KCsBrI (space group P4mm), biaxially strained by +2% in the (100) plane
functional: LAK
theoretical E_g (direct): 4.333 eV

NbZrCSi (space group R3m)
functional: PET-OMat-S (machine-learned potential)
ΔE_f: -0.58 eV atom⁻¹

BVO (space group Cmmm)
functional: PET-OMat-S (machine-learned potential)
lowest q = 0 optical phonon frequency ν_opt (minus sign if imaginary): -339.0 1/cm

PtCoRuSi6 (space group Imm2), biaxially strained by -0.5% in the (100) plane
functional: DFT (PBE)
cell volume per atom: 14.6 Å³/atom